| compound | case | method | remark | result |
|---|---|---|---|---|
| cleavage of the Si–O bond in the Hf silicate model cluster Si(OH)$_{3}$-OHf(OH)$_{3}$ by aqueous HF | 3 further explicit waters, etchant at 1 mol/L, associative path | ωB97M-V/SMD//B3LYP-D4 | this method missed its lab check; the change with temperature is unreliable; the metal has fewer neighbors than in many solids, so may react far more easily than its film; the metal may hold too few waters; forms with a further bridge, which can be much lower, were left out | effective activation Gibbs energy at 80 °C (maximum rise above the lowest preceding minimum, reactants included) 66.0 kJ mol⁻¹; log10(k$_{Eyring}$/s⁻¹) per bond at 80 °C with 1 mol/L etchant 3.1 |
| hydrolysis of the Si–C bond in Si(OH)$_{3}$-CH$_{2}$CH$_{2}$SiH$_{3}$ (a cluster model of SiC or SiCO) by water in aqueous solution | 3 further explicit waters, in pure water, direct path with no adduct | ωB97M-V/SMD//B3LYP-D4 | this method missed its lab check; the change with temperature is unreliable | effective activation Gibbs energy at 80 °C (maximum rise above the lowest preceding minimum, reactants included) 210.8 kJ mol⁻¹; common logarithm of the transition-state theory (TST) rate per bond per second in pure water at 80 °C -18.3; effective activation Gibbs energy at 160 °C (maximum rise above the lowest preceding minimum, reactants included) 225.8 kJ mol⁻¹; common logarithm of the transition-state theory (TST) rate per bond per second in pure water at 160 °C -14.3 |
| hydrolytic cleavage in water of the germanium–hydrogen bond of germanium modeled as a GeH(GeH$_{3}$)$_{2}$–H cluster | no further explicit waters, etchant at 1 mol/L, direct path with no adduct | ωB97M-V/SMD//B3LYP-D4 | this method missed its lab check; the change with temperature is unreliable; ωB97M-V's barriers for Ge and SiGe are far above those from measured etch rates | effective activation Gibbs energy at 80 °C (maximum rise above the lowest preceding minimum, reactants included) 217.4 kJ mol⁻¹; common logarithm of the transition-state theory (TST) rate per bond per second in pure water at 80 °C -19.3; effective activation Gibbs energy at 160 °C (maximum rise above the lowest preceding minimum, reactants included) 224.5 kJ mol⁻¹; common logarithm of the transition-state theory (TST) rate per bond per second in pure water at 160 °C -14.1 |
| aqueous cleavage of the Si-O bond of SiF2-O in the ring SiF2O(SiH2O)4 (a cluster model of SiO2) by HF | 3 further explicit waters, etchant at 1 mol/L, associative path | ωB97M-V/SMD//B3LYP-D4 | this method missed its lab check; the change with temperature is unreliable | effective activation Gibbs energy at 80 °C (maximum rise above the lowest preceding minimum, reactants included) 52.4 kJ mol⁻¹; log10(k$_{Eyring}$/s⁻¹) per bond at 80 °C with 1 mol/L etchant 5.1 |
| aqueous-phase oxidation of the germanium–silicon bond in GeH$_{2}$(SiH$_{3}$)-SiH$_{3}$ (a model cluster for SiGe) using H$_{2}$O$_{2}$ as the oxidant along with HCl | 3 further explicit waters, etchant at 1 mol/L, its parts already together, one-step oxidation | ωB97M-V/SMD//B3LYP-D4 | this method missed its lab check; the change with temperature is unreliable; ωB97M-V's barriers for Ge and SiGe are far above those from measured etch rates | effective activation Gibbs energy at 80 °C (maximum rise above the lowest preceding minimum, reactants included) 150.3 kJ mol⁻¹; lg(k/s⁻¹) per bond from Eyring theory at 80 °C and c(preassociated etchant) = 1 mol/L -9.4 |
| aqueous cleavage of the Si-O bond of Si(OSiH3)2(SiH3)-OSiH3 (a cluster model of silicon's native oxide) by HF with H3O⁺ | 3 further explicit waters, etchant at 1 mol/L, its parts already together, associative path | ωB97M-V/SMD//B3LYP-D4 | this method missed its lab check; the change with temperature is unreliable | effective activation Gibbs energy at 80 °C (maximum rise above the lowest preceding minimum, reactants included) 74.2 kJ mol⁻¹; lg(k/s⁻¹) per bond from Eyring theory at 80 °C and c(preassociated etchant) = 1 mol/L 1.9 |
| the aqueous cleavage of the Si-Ge bond of Si(GeH3)2F-GeH3 (a cluster model of SiGe) by OH⁻ | 3 further explicit waters, etchant at 1 mol/L, associative path | ωB97M-V/SMD//B3LYP-D4 | this method missed its lab check; the change with temperature is unreliable; ωB97M-V's barriers for Ge and SiGe are far above those from measured etch rates | effective activation Gibbs energy at 80 °C (maximum rise above the lowest preceding minimum, reactants included) 43.8 kJ mol⁻¹; log10(k$_{Eyring}$/s⁻¹) per bond at 80 °C with 1 mol/L etchant 6.4 |
| aqueous-phase HF attack on a GeH$_{2}$(GeH$_{3}$)–H cluster representing germanium with cleavage of the Ge–H bond | 3 further explicit waters, etchant at 1 mol/L, direct path with no adduct | ωB97M-V/SMD//B3LYP-D4 | this method missed its lab check; the change with temperature is unreliable; ωB97M-V's barriers for Ge and SiGe are far above those from measured etch rates | effective activation Gibbs energy at 80 °C (maximum rise above the lowest preceding minimum, reactants included) 154.5 kJ mol⁻¹; log10(k$_{Eyring}$/s⁻¹) per bond at 80 °C with 1 mol/L etchant -10.0 |
| Si(NH$_{2}$)$_{2}$(OH)-NH$_{2}$ + H$_{3}$PO$_{4}$ reaction in water (Si–N bond breaking, silicon nitride cluster model) | 3 further explicit waters, etchant at 1 mol/L, associative path | ωB97M-V/SMD//B3LYP-D4 | this method missed its lab check; the change with temperature is unreliable; ωB97M-V's Si-N barriers are far below those from measured etch rates | effective activation Gibbs energy at 80 °C (maximum rise above the lowest preceding minimum, reactants included) 41.5 kJ mol⁻¹; log10(k$_{Eyring}$/s⁻¹) per bond at 80 °C with 1 mol/L etchant 6.7; effective activation Gibbs energy at 160 °C (maximum rise above the lowest preceding minimum, reactants included) 40.4 kJ mol⁻¹; log10(k$_{Eyring}$/s⁻¹) per bond at 160 °C with 1 mol/L etchant 8.1 |
| aqueous Ta–N bond cleavage by HF and H$_{3}$O⁺ in the TaO(OH)$_{2}$-NHTaO(OH)$_{2}$ cluster model of an oxidized tantalum nitride surface | 3 further explicit waters, etchant at 1 mol/L, its parts already together, a path on which the metal first binds the new group | ωB97M-V/SMD//B3LYP-D4 | this method missed its lab check; the change with temperature is unreliable; the metal has fewer neighbors than in many solids, so may react far more easily than its film; the metal may hold too few waters; ωB97M-V's barriers on metals are below measured ones; forms with a further bridge, which can be much lower, were left out | effective activation Gibbs energy at 80 °C (maximum rise above the lowest preceding minimum, reactants included) 54.8 kJ mol⁻¹; lg(k/s⁻¹) per bond from Eyring theory at 80 °C and c(preassociated etchant) = 1 mol/L 4.8 |
| cleavage of the Ge–Si bond by aqueous OH⁻ in the GeH(SiH$_{3}$)$_{2}$-SiH$_{3}$ cluster model of SiGe | 3 further explicit waters, etchant at 1 mol/L, direct path with no adduct | ωB97M-V/SMD//B3LYP-D4 | this method missed its lab check; the change with temperature is unreliable; ωB97M-V's barriers for Ge and SiGe are far above those from measured etch rates | effective activation Gibbs energy at 80 °C (maximum rise above the lowest preceding minimum, reactants included) 137.1 kJ mol⁻¹; log10(k$_{Eyring}$/s⁻¹) per bond at 80 °C with 1 mol/L etchant -7.4 |
| Ge–O scission in Ge(OH)$_{3}$-OH by H$_{3}$PO$_{4}$(aq) | 3 further explicit waters, etchant at 1 mol/L, associative path | ωB97M-V/SMD//B3LYP-D4 | this method missed its lab check; the change with temperature is unreliable | effective activation Gibbs energy at 80 °C (maximum rise above the lowest preceding minimum, reactants included) 50.6 kJ mol⁻¹; log10(k$_{Eyring}$/s⁻¹) per bond at 80 °C with 1 mol/L etchant 5.4; effective activation Gibbs energy at 160 °C (maximum rise above the lowest preceding minimum, reactants included) 67.9 kJ mol⁻¹; log10(k$_{Eyring}$/s⁻¹) per bond at 160 °C with 1 mol/L etchant 4.8 |
| acid-promoted hydrolysis of the Ge–N linkage in Ge(OH)$_{3}$-NH$_{2}$, a molecular model of surface-oxidised germanium nitride, by H$_{3}$O⁺ in the aqueous phase | 3 further explicit waters, etchant at 1 mol/L, associative path | ωB97M-V/SMD//B3LYP-D4 | this method missed its lab check; the change with temperature is unreliable | effective activation Gibbs energy at 80 °C (maximum rise above the lowest preceding minimum, reactants included) 48.9 kJ mol⁻¹; log10(k$_{Eyring}$/s⁻¹) per bond at 80 °C with 1 mol/L etchant 5.6; effective activation Gibbs energy at 160 °C (maximum rise above the lowest preceding minimum, reactants included) 50.1 kJ mol⁻¹; log10(k$_{Eyring}$/s⁻¹) per bond at 160 °C with 1 mol/L etchant 6.9 |
| H$_{2}$O$_{2}$-induced Ge–Ge bond oxidation in a Ge(OH)$_{3}$-GeH$_{3}$ cluster modeling elemental Ge under aqueous conditions | 3 further explicit waters, etchant at 1 mol/L, multistep oxidation | ωB97M-V/SMD//B3LYP-D4 | this method missed its lab check; the change with temperature is unreliable; ωB97M-V's barriers for Ge and SiGe are far above those from measured etch rates | effective activation Gibbs energy at 80 °C (maximum rise above the lowest preceding minimum, reactants included) 136.9 kJ mol⁻¹; log10(k$_{Eyring}$/s⁻¹) per bond at 80 °C with 1 mol/L etchant -7.4 |
| cleavage of the Ge–Sn bond by aqueous OH⁻ in the GeF$_{3}$-SnH$_{3}$ cluster model of GeSn | 3 further explicit waters, etchant at 1 mol/L, associative path | ωB97M-V/SMD//B3LYP-D4 | this method missed its lab check; the change with temperature is unreliable | effective activation Gibbs energy at 80 °C (maximum rise above the lowest preceding minimum, reactants included) 105.3 kJ mol⁻¹; log10(k$_{Eyring}$/s⁻¹) per bond at 80 °C with 1 mol/L etchant -2.7 |
| the aqueous cleavage of the Si-Si bond of SiH2(OH)-Si(SiH3)2GeH3 (a cluster model of SiGe) by HF2⁻ | 3 further explicit waters, etchant at 1 mol/L, associative path | ωB97M-V/SMD//B3LYP-D4 | this method missed its lab check; the change with temperature is unreliable; rough, as its top isn't a saddle | effective activation Gibbs energy at 80 °C (maximum rise above the lowest preceding minimum, reactants included) 84.0 kJ mol⁻¹; log10(k$_{Eyring}$/s⁻¹) per bond at 80 °C with 1 mol/L etchant 0.4 |